Hf4S7Te (space group Pm) | rVV10 | average DOS within approximately ±0.4 eV of the Fermi level 0.164 states/eV per atom | GH 22.37 GPa | modulus of elasticity (Hill average) 55.49 GPa | Poisson's ratio (Hill) 0.240
tetragonal LaGeAl3 (space group I4mm, #107) | PET-MAD-S 1.6 (machine-learned potential) (remark: without LO-TO splitting) | top zone-centre optical mode 348 1/cm